Computed values

1. tetragonal K3MgCl5 (I4/mcm): r²SCAN+rVV10 energy separation ΔE to the next valence band 0.06 eV